CSi5 in Cmc21, #36, nitrogen substituting for carbon (NC), sublattice concentration 1/6 by PBEsol → substitutional energy -1.5 eV
ErSe2Tl in R-3m, #166, (11-20) surface, 4.1 Å slab by r2SCAN → net magnetic moment μ 0.8 Bohr magnetons per atom
GeMn2Rh3 in P-3m1, #164, neutral manganese on the rhodium site (MnRh) (next to 2 Ge and 6 Mn), 36-site supercell by PBEsol → mean outward displacement of first-shell atoms from the defect site -0.051 Å, greatest distance moved by any host atom 0.052 Å
GeLa6P2Te3 in P-1, #2, neutral tellurium vacancy (VTe) (site 1 of 2), 36-atom supercell, referenced to the pure elements by SG4 (remark: doubtful: it includes the strain energy of another functional's geometry) → defect formation enthalpy ΔH_f 4.0 eV